## monoclinic Mg2Sn3Ge3O8 (Pm)
PBEsol results
E_form: -1.6 eV per atom

## rhombohedral Ge4SeS3 (R3m)
rVV10 results
E_form: -0.4 eV per atom

## orthorhombic lithium metasilicate (Cmc21)
MACE-MPA-0 (machine-learned potential) results
E_form: -2.7 eV per atom
measured: formation enthalpy = -1648.1 kJ/mol (298 K)

## orthorhombic LaTiO3 (Pnma)
SevenNet-l3i5 (machine-learned potential) results
E_form: -3.2 eV per atom